DFT results

Compound	Space group	experimental value	Theory	Remark	Result
SbScSe	I4/mmm, no. 139	-	GGA-PBEsol	doubtful: the k-mesh, or the interpolation on it, may be too coarse	N(E) within ~0.2 eV of EF 0.086 states/eV per atom
Al₃Pt₅	Cmmm, no. 65	-	r²SCAN	-	volume 14.6 Å³ per atom
AlB2-type VB2	P6/mmm	formation enthalpy -203.76 kJ/mol (298 K)	PET-OMAD-S (machine-learned potential)	-	E_f -0.80 eV per atom
MgPt2Al	P4/mmm	-	r²SCAN	-	phonon-induced electrical resistivity parallel to the basal plane at room temperature 4.532 micro-ohm cm; phonon-limited electrical resistivity ρc at room temperature 3.878 micro-ohm cm; electron-phonon coupling strength λ 0.194; electron mean free path at room temperature 39.06 nm